amorphous In-Ga oxide (In:Ga = 1:2), O atom (bonded to 3 Ga; to 1 In and 2 Ga without the defect; 2.35 Å from the defect) at an O vacancy holding one H (charge +1; as H on metal; the missing O was bonded to 4 Ga; nearest metals Ga at 1.8 Å, Ga at 2.0 Å, Ga at 2.2 Å, Ga at 2.2 Å and Ga at 3.3 Å)
functional: HSE06 on r2SCAN geometries
remark: such values missed their lab check; a learned potential made the glass
¹⁷O QCC (C_Q): -3.53 MHz

a-In–Ga–Zn–O with cation ratio In:Ga:Zn = 2:1:2, O atom (bonded to 1 In, 1 Ga and 1 Zn; 2.71 Å from the defect) at an O vacancy holding two H (charge +2; as one H on metal and a hydroxyl; the missing O was bonded to 2 In, 1 Ga and 1 Zn; nearest metals Zn at 1.9 Å, In at 2.2 Å, Ga at 2.4 Å, In at 2.6 Å and Zn at 3.2 Å)
functional: HSE06 on r2SCAN geometries
remark: such values missed their lab check; a learned potential made the glass
¹⁷O QCC (C_Q): 4.44 MHz

a-GaZnO (Ga:Zn = 5:1), O atom (bonded to 3 Ga at 1.85 to 1.99 Å) (the higher in coupling of 2 such), defect-free quenched configuration #1
functional: HSE06 on r2SCAN geometries
remark: such values missed their lab check; a learned potential made the glass
¹⁷O QCC (C_Q): 6.00 MHz

amorphous In-Ga-Zn oxide (In:Ga:Zn = 5:1:6), O atom (bonded to 3 In and 1 Zn; to 2 In and 2 Zn without the defect; 2.50 Å from the defect) at an O vacancy (charge +2; the missing O was bonded to 2 In and 2 Zn; nearest metals Zn at 1.9 Å, In at 2.2 Å, In at 2.3 Å, Zn at 2.6 Å and Ga at 3.2 Å)
functional: LAK on r2SCAN geometries
remark: such values missed their lab check; a learned potential made the glass; the sign means little, as η is near 1
¹⁷O QCC (C_Q): 2.18 MHz

a-InGaO (In:Ga = 1:1), O atom (bonded to 3 In; 3.05 Å from the defect) at an O vacancy holding two H (charge +2; as one H on metal and a hydroxyl; the missing O was bonded to 1 In and 2 Ga; nearest metals Ga at 1.8 Å, Ga at 1.9 Å, In at 2.4 Å, Ga at 3.4 Å and In at 3.8 Å)
functional: HSE06 on r2SCAN geometries
remark: such values missed their lab check; a learned potential made the glass; the sign means little, as η is near 1
¹⁷O QCC (C_Q): 3.91 MHz

a-In–Ga–Zn–O with cation ratio In:Ga:Zn = 1:2:1, O atom (neighbours Ga at 1.95 Å (which has 5 O), Ga at 2.09 Å (5 O), In at 2.13 Å (4 O), In at 2.32 Å (6 O); 2.85 Å from the defect) at interstitial H (charge -1; as H on metal; nearest metals In at 1.8 Å, In at 2.6 Å, In at 3.2 Å, In at 3.4 Å and Ga at 3.4 Å)
functional: HSE06 on r2SCAN geometries
remark: such values missed their lab check; a learned potential made the glass; usually not the lowest form at this charge
¹⁷O QCC (C_Q): -2.98 MHz
electric field gradient asymmetry parameter: 0.35

a-InZnO (In:Zn = 5:1), O atom (bonded to 3 In; 2.90 Å from the defect) at an O vacancy (charge +2; the missing O was bonded to 4 In; nearest metals In at 2.3 Å, In at 2.5 Å, In at 2.6 Å, In at 2.7 Å and Zn at 3.2 Å)
functional: LAK on r2SCAN geometries
remark: such values missed their lab check; a learned potential made the glass
¹⁷O QCC (C_Q): 6.08 MHz

a-InGaO (In:Ga = 3:1), O atom (bonded to 3 In and 1 Ga at 1.93 to 2.29 Å), defect-free quenched configuration #4
functional: r2SCAN with semicore states
remark: such values missed their lab check; a learned potential made the glass
¹⁷O QCC (C_Q): 2.67 MHz

amorphous-phase Ga2O3, O atom (bonded to 3 Ga; 2.35 Å from the defect) at interstitial H (charge -1; as H on metal; nearest metals Ga at 1.7 Å, Ga at 1.8 Å, Ga at 2.6 Å, Ga at 3.2 Å and Ga at 3.4 Å)
functional: LAK on r2SCAN geometries
remark: such values missed their lab check; a learned potential made the glass; usually not the lowest form at this charge
¹⁷O QCC (C_Q): 5.27 MHz

low-density a-InGaZnO4 model with ρ = 5.24 g·cm⁻³, O atom (neighbours Ga at 1.84 Å (which has 4 O), Ga at 1.88 Å (4 O), In at 2.24 Å (6 O); 3.07 Å from the defect) at an O vacancy holding one H (charge -1; as H on metal; the missing O was bonded to 1 In and 2 Zn; nearest metals Zn at 1.9 Å, In at 2.4 Å, Zn at 2.8 Å, Ga at 3.2 Å and Ga at 3.4 Å)
functional: r2SCAN
remark: such values missed their lab check; a learned potential made the glass; metals trap two of the electrons, and in HSE06 such forms are almost never as stable as charge +1
¹⁷O QCC (C_Q): 4.39 MHz
electric field gradient asymmetry parameter: 0.89

a-In–Ga–Zn–O with cation ratio In:Ga:Zn = 1:3:6, O atom (bonded to 1 In, 1 Ga and 2 Zn; 2.73 Å from the defect) at interstitial H (charge -1; as H on metal; nearest metals Zn at 1.7 Å, In at 1.8 Å, In at 2.7 Å, Zn at 3.3 Å and In at 3.4 Å)
functional: LAK on r2SCAN geometries
remark: such values missed their lab check; a learned potential made the glass; usually not the lowest form at this charge
¹⁷O QCC (C_Q): -3.34 MHz

a-In–Ga–Zn–O with cation ratio In:Ga:Zn = 3:1:1, O atom (bonded to 2 In and 2 Zn; 3.07 Å from the defect) at an O vacancy holding one H (charge +1; as H on metal; the missing O was bonded to 2 In, 1 Ga and 1 Zn; nearest metals Ga at 1.9 Å, In at 2.4 Å, In at 2.5 Å, Zn at 2.6 Å and In at 3.4 Å)
functional: r2SCAN
remark: such values missed their lab check; a learned potential made the glass
¹⁷O QCC (C_Q): -2.59 MHz
electric field gradient asymmetry parameter: 0.66

amorphous-phase In2O3, O atom (bonded to 3 In at 2.08 to 2.12 Å), defect-free quenched configuration #4
functional: r2SCAN
remark: such values missed their lab check; a learned potential made the glass
¹⁷O QCC (C_Q): 2.49 MHz
electric field gradient asymmetry parameter: 0.53

a-In–Ga–Zn–O with cation ratio In:Ga:Zn = 5:1:3, O atom (bonded to 2 In and 2 Zn at 1.96 to 2.28 Å), defect-free quenched configuration #3
functional: r2SCAN with semicore states
remark: such values missed their lab check; a learned potential made the glass; the sign means little, as η is near 1
¹⁷O QCC (C_Q): 1.72 MHz

a-In–Ga–Zn–O with cation ratio In:Ga:Zn = 2:1:1, O atom (bonded to 2 In and 1 Zn at 1.92 to 2.13 Å), defect-free quenched configuration #2
functional: r2SCAN
remark: such values missed their lab check; a learned potential made the glass
¹⁷O QCC (C_Q): 6.21 MHz
electric field gradient asymmetry parameter: 0.50

a-In–Ga–Zn–O with cation ratio In:Ga:Zn = 3:1:2, O atom (bonded to 2 In and 2 Zn at 2.00 to 2.16 Å), defect-free quenched configuration #1
functional: r2SCAN with semicore states
remark: such values missed their lab check; a learned potential made the glass
¹⁷O QCC (C_Q): -1.09 MHz

a-InZnO (In:Zn = 1:5), O atom (bonded to 1 In and 3 Zn; 3.55 Å from the defect) at interstitial H (charge -1; as H on metal; nearest metals Zn at 1.7 Å, Zn at 1.7 Å, In at 2.7 Å, In at 3.0 Å and Zn at 3.0 Å)
functional: r2SCAN
remark: such values missed their lab check; a learned potential made the glass; usually not the lowest form at this charge
¹⁷O QCC (C_Q): -2.48 MHz
electric field gradient asymmetry parameter: 0.17

a-In–Ga–Zn–O with cation ratio In:Ga:Zn = 1:3:2, O atom (bonded to 1 In, 1 Ga and 1 Zn at 1.86 to 2.14 Å), defect-free quenched configuration #5
functional: r2SCAN with semicore states
remark: such values missed their lab check; a learned potential made the glass
¹⁷O QCC (C_Q): 5.40 MHz

a-InZnO (In:Zn = 1:3), O atom (bonded to 1 In and 4 Zn; 3.07 Å from the defect) at an O vacancy (charge +2; the missing O was bonded to 3 In and 1 Zn; nearest metals Zn at 1.7 Å, In at 2.6 Å, In at 2.7 Å, In at 2.8 Å and Zn at 3.2 Å)
functional: LAK on r2SCAN geometries
remark: such values missed their lab check; a learned potential made the glass; includes a lasting rearrangement of the glass
¹⁷O QCC (C_Q): 1.43 MHz

a-In–Ga–Zn–O with cation ratio In:Ga:Zn = 1:1:4, O atom (bonded to 1 In and 3 Zn at 1.95 to 2.12 Å), defect-free quenched configuration #4
functional: r2SCAN
remark: such values missed their lab check; a learned potential made the glass
¹⁷O QCC (C_Q): 1.26 MHz
electric field gradient asymmetry parameter: 0.23

a-InGaO (In:Ga = 1:5), O atom (bonded to 3 Ga; 1.87 Å from the defect) at an O vacancy holding one H (charge -1; as H on metal; the missing O was bonded to 3 Ga; nearest metals Ga at 1.6 Å, In at 1.8 Å, Ga at 2.1 Å, Ga at 3.1 Å and Ga at 3.4 Å)
functional: HSE06 on r2SCAN geometries
remark: such values missed their lab check; a learned potential made the glass; metals trap two of the electrons, and in HSE06 such forms are almost never as stable as charge +1
¹⁷O QCC (C_Q): 5.92 MHz

a-InZnO (In:Zn = 1:1), O atom (bonded to 4 In; 3.33 Å from the defect) at interstitial H (charge +1; as a hydroxyl; nearest metals In at 2.6 Å, Zn at 2.6 Å, In at 2.7 Å, In at 2.9 Å and In at 3.0 Å)
functional: HSE06 on r2SCAN geometries
remark: such values missed their lab check; a learned potential made the glass; includes a lasting rearrangement of the glass
¹⁷O QCC (C_Q): -1.60 MHz

a-In–Ga–Zn–O with cation ratio In:Ga:Zn = 1:1:2, O atom (bonded to 2 Ga and 1 Zn at 1.80 to 1.96 Å), defect-free quenched configuration #5
functional: r2SCAN
remark: such values missed their lab check; a learned potential made the glass
¹⁷O QCC (C_Q): 5.86 MHz
electric field gradient asymmetry parameter: 0.07

a-GaZnO (Ga:Zn = 1:5), O atom (bonded to 1 Ga and 2 Zn; 3.84 Å from the defect) at interstitial H (charge -1; as a hydroxyl; nearest metals Zn at 2.5 Å, Zn at 2.5 Å, Zn at 2.6 Å, Zn at 2.6 Å and Zn at 3.1 Å)
functional: LAK on r2SCAN geometries
remark: such values missed their lab check; a learned potential made the glass; metals trap two of the electrons, and in HSE06 such forms are almost never as stable as charge +1; includes a lasting rearrangement of the glass
¹⁷O QCC (C_Q): 5.58 MHz

amorphous In-Ga-Zn oxide (In:Ga:Zn = 1:4:1), O atom (bonded to 2 In, 1 Ga and 1 Zn; to 1 In, 1 Ga and 1 Zn without the defect; 2.54 Å from the defect) at an O vacancy holding one H (charge -1; as H on metal; the missing O was bonded to 1 In and 2 Ga; nearest metals Ga at 1.5 Å, In at 1.6 Å, Ga at 2.3 Å, Ga at 3.3 Å and Zn at 3.6 Å)
functional: r2SCAN
remark: such values missed their lab check; a learned potential made the glass; metals trap two of the electrons, and in HSE06 such forms are almost never as stable as charge +1
¹⁷O QCC (C_Q): -3.99 MHz
electric field gradient asymmetry parameter: 0.64

amorphous In-Zn oxide (In:Zn = 2:1), O atom (bonded to 2 In and 2 Zn; 3.85 Å from the defect) at an O vacancy holding one H (charge -1; as H on metal; the missing O was bonded to 3 In and 1 Zn; nearest metals Zn at 1.8 Å, In at 1.8 Å, In at 2.2 Å, Zn at 2.9 Å and In at 3.2 Å)
functional: LAK on r2SCAN geometries
remark: such values missed their lab check; a learned potential made the glass; it may ionize in a larger cell; metals trap two of the electrons, and in HSE06 such forms are almost never as stable as charge +1
¹⁷O QCC (C_Q): 2.07 MHz